Calculated properties

Formula	Symmetry	Case	Theory	Remark	Result
La3Ni2Ge4	C2/m	-	r²SCAN	-	volume 22.1 Å³ per atom
orthorhombic Zn$_7$P$_{10}$	#43	small electron polaron	r²SCAN	no self-trapped carrier was found	E$_{ST}$ 0.00 eV
tetragonal Al$_2$BiSb	#122	vacant Sb site, optimal growth conditions for forming the defect	r2SCAN+rVV10 with HSE06 band edges	-	formation energy at the VBM for charge state -3 5.70 eV
orthorhombic ScTi$_2$Sn	#63	(010) facet, terminated by Sc over Sn	r²SCAN	-	directionally averaged tensile surface stress 0.7 N/m